Within r²SCAN, H2Sb2ZrO6 [P-3m1, no. 164] is found to have a reciprocal of the direction-averaged inverse hole effective mass of 2.647 m0. TiCu4Al [Cmmm] was studied in HSEsol, where its compression modulus equals 153 GPa. Within DFT-LDA, BAlAs2 [Pmm2, no. 25] (+3% biaxial strain parallel to (001)) is found to have a strain energy per atom of 16.15 meV atom⁻¹ and a direction-averaged in-plane stress σ_ip (positive for tension) of 4.734 GPa. Ga3PAs2 [Cmc2_1, no. 36] was studied in GGA-PBEsol (remark: without LO-TO splitting), where its highest optical phonon frequency at Γ equals 362 1/cm. Within GGA-PBEsol, AgCuZnGeTe4 [I-4, no. 82] (-0.75% biaxial strain parallel to (001)) is found to have a near-Fermi-level density of states (DOS, window half-width ≈ 0.2 eV) of 0.120 states/eV per atom, a strain energy per atom of 0.520 meV atom⁻¹ and a direction-averaged in-plane stress σ_ip (positive for tension) of -0.412 GPa. Within r²SCAN, Ti4NiPd [Cmmm, no. 65] (at the lattice parameters of Ti4PdAu) is found to have a lowest Γ-point phonon frequency excluding acoustic modes (imaginary reported as negative) of -64.72 1/cm. Within HSE, gallium niobate [F-43m, no. 216] is found to have a calculated E_g (direct) of 6.591 eV. Within r2SCAN+rVV10, Co2Ni4In2BC [I4/mmm, no. 139] (at the lattice parameters of Ir2Ni4In2BC) is found to have a near-Fermi-level density of states (DOS, window half-width ≈ 0.2 eV) of 0.426 states/eV per atom, a spin polarization P close to the Fermi level of -0.32 % and a largest atomic spin magnetic moment of 1.484 Bohr magnetons.